* TiPd in Pm-3m, no. 221, constrained to the HfPd lattice: DFT-PBEsol max. atomic spin moment m_s 0.333 μ_B
* SrFe2B2O7 in R32: DFT-r2SCAN max. atomic spin moment m_s 3.980 μ_B
* Ni4PbMn3O12 in Im-3: DFT-r2SCAN max. atomic spin moment m_s 3.740 μ_B
* Fe2Co4InSi in R-3m, no. 166, (0001) biaxial strain, ε = +1%: DFT-PBE max. atomic spin moment m_s 2.864 μ_B, energy relative to the unstrained structure 1.941 meV atom⁻¹, avg. in-plane stress (+ = tension) 3.079 GPa
* MnVF5 in C2/c, no. 15: DFT-r2SCAN max. atomic spin moment m_s 4.630 μ_B
* MnPO3 in C2/m, no. 12: LDA+U max. atomic spin moment m_s 4.475 μ_B
* BiFe2SbO6 in Cm, +2% biaxial strain in the (100) plane, other dimensions held: DFT-PBE max. atomic spin moment m_s 3.938 μ_B, energy relative to the unstrained structure 4.592 meV atom⁻¹, avg. in-plane stress (+ = tension) 2.836 GPa
* ScBiMn2O6 in R3, no. 146, uniaxial strain ε = +3.6% along [0001]: DFT-PBEsol max. atomic spin moment m_s 4.038 μ_B, energy relative to the unstrained structure 5.199 meV atom⁻¹, axial stress under uniaxial loading (tensile positive) 4.369 GPa